1. trigonal ordered CdS₀.₂₅Se₀.₅Te₀.₂₅ in #156: GGA-PBEsol formation energy per atom -0.51 eV per atom
2. monoclinic ordered Mg₀.₅Zn₀.₅WO₄ in #3: GGA-PBE formation energy per atom -2.19 eV per atom
3. orthorhombic ordered In₀.₅Ga₀.₂₅Al₀.₂₅Sb in #25: MACE-MPA-0 (machine-learned potential) formation energy per atom -0.14 eV per atom
4. trigonal SnSi₄C₃Ge₂ in #156: rVV10 formation energy per atom 0.13 eV per atom
5. Hg2ZnSeTe2 in Imm2: GGA-PBE formation energy per atom -0.28 eV per atom
6. HfZrNbN3 in P3m1: r²SCAN formation energy per atom -1.73 eV per atom
7. CuPt-ordered In2AsSb in R3m: PBE+rVV10L formation energy per atom -0.11 eV per atom
8. hexagonal TiReSe₄ in #187: rev-vdW-DF2 formation energy per atom -0.58 eV per atom
9. Cd4HgS5 in Imm2: PET-MAD-S 1.6+D3(BJ) (machine-learned potential) formation energy per atom -0.74 eV per atom
10. hexagonal Sn₃Zr₃P₅N₃ in #174: RPBE (remark: doubtful: it includes the strain energy of another functional's geometry) formation energy per atom -0.23 eV per atom
11. tetragonal CrZn₃Tl₂Se₄ in #115: DFT-LDA (remark: doubtful: it includes the strain energy of another functional's geometry) formation energy per atom -0.16 eV per atom
12. Zr2Ta3C5 in R-3m: GGA-PBEsol formation energy per atom -0.79 eV per atom
13. rhombohedral KPt₂S₃ in #166: MACE-MPA-0 (machine-learned potential) formation energy per atom -0.69 eV per atom
14. K2ClI in R-3m: DFT-LDA formation energy per atom -1.92 eV per atom
15. orthorhombic Ag2SO4 in Fddd: DFT-LDA (remark: doubtful: it includes the strain energy of another functional's geometry) formation energy per atom -1.06 eV per atom; vs lab value: formation enthalpy = -170.5 kcal/mol (II, 298 K)
16. monoclinic ordered Sc₀.₅Al₀.₅N in #12: DFT-LDA (remark: doubtful: it includes the strain energy of another functional's geometry) formation energy per atom -1.94 eV per atom
17. orthorhombic Y₃ScAl₂N₆ in #47: GGA-PBEsol formation energy per atom -1.42 eV per atom
18. fluorite-type SnO₂: r²SCAN formation energy per atom -1.69 eV per atom; vs lab value: SnO2 (tetragonal, P42/mnm): formation enthalpy = -577.6 kJ/mol, or -1.995 eV/atom (298.15 K)
19. Mg3SeTe2 in C2/m: r²SCAN formation energy per atom -1.11 eV per atom
20. cubic Mg₃PbF₈ in #221: SevenNet-0 (machine-learned potential) formation energy per atom -3.00 eV per atom
21. cubic AuPdGa₂ in #225: MS2 (remark: doubtful: it includes the strain energy of another functional's geometry) formation energy per atom -0.35 eV per atom
22. rhombohedral ordered Cd₀.₅Zn₀.₅SiSe₃ in #146: GGA-PBE (remark: doubtful: it includes the strain energy of another functional's geometry) formation energy per atom -0.33 eV per atom
23. tetragonal HfVO₄ in #109: GGA-PBE formation energy per atom -2.82 eV per atom
24. Re2S3Se in P3m1: rVV10 formation energy per atom -0.27 eV per atom
25. hexagonal SrLa in #187: MS2 (remark: doubtful: it includes the strain energy of another functional's geometry) formation energy per atom 0.19 eV per atom
26. WMoS2Se2 in P3m1: PBE+D3(BJ) formation energy per atom -0.79 eV per atom
27. CdPbSe2 in P3m1: GGA-PBEsol formation energy per atom -0.40 eV per atom
28. orthorhombic Pb₂Hf₂N₃F₃ in #47: GGA-PBE formation energy per atom -1.49 eV per atom
29. monoclinic TaTe₂ in #12: r²SCAN (remark: doubtful: it includes the strain energy of another functional's geometry) formation energy per atom -0.41 eV per atom
30. hexagonal Cd₄FeGaO₇ in #194: PBE+U formation energy per atom -1.50 eV per atom
31. tetragonal ordered SrHf₀.₅Ti₀.₅O₃ in #123: MACE-MPA-0 (machine-learned potential) formation energy per atom -3.39 eV per atom
32. hexagonal Pt₂Ga in #189: rev-vdW-DF2 formation energy per atom -0.43 eV per atom